Computed values

When a (1 1 1)-oriented surface of ThAs (Fm-3m) (outermost layer a half layer of As, subsurface Th) is calculated with r²SCAN+rVV10, the surface energy γ is 1.92 J/m2.

When a (0 0 1)-oriented surface of Pr2USe5 (Pnma) (outermost layer Se, subsurface 3 Se) is calculated with r²SCAN+rVV10, the surface energy γ is 0.61 J/m2.